Calculated properties

We ran PBEsol on MoWO6 (P4mm) and found that its E_f is -2.1 eV atom⁻¹.

We ran r²SCAN+rVV10 on In3AlO6 (P-6m2) and found that its E_f is -2.2 eV atom⁻¹.

When LaNb2Al4 (I4/mmm) is calculated with r²SCAN+SOC, the E_f is -0.4 eV atom⁻¹.

When Ag3Cu7 (P4/mmm) is calculated with r2SCAN, the E_f is 0.0 eV atom⁻¹.

When BaSrCd2Cr4O16 (P-4m2) is calculated with r2SCAN, the E_f is -2.1 eV atom⁻¹.

We ran mBEEF on Cs2MgCdSbAs (I212121) and found that its E_f is -0.6 eV atom⁻¹.

When MgHg2Se2S (P1) is calculated with optB88-vdW (remark: doubtful: it includes the strain energy of another functional's geometry), the E_f is -0.6 eV atom⁻¹.

We ran PBEsol on TiWO3 (C2/m) and found that its E_f is -2.2 eV atom⁻¹.

When KNaTlPO4 (I-4) is calculated with r2SCAN, the E_f is -2.1 eV atom⁻¹.

When Ta3C2 (R-3c) is calculated with PBEsol, the E_f is -0.6 eV atom⁻¹.

When Sr2SO5 (C2) is calculated with SevenNet-0 (machine-learned potential), the E_f is -1.7 eV atom⁻¹.

We ran SCAN on β-Mn-type Mo3Al2C (remark: doubtful: it includes the strain energy of another functional's geometry) and found that its E_f is -0.2 eV atom⁻¹.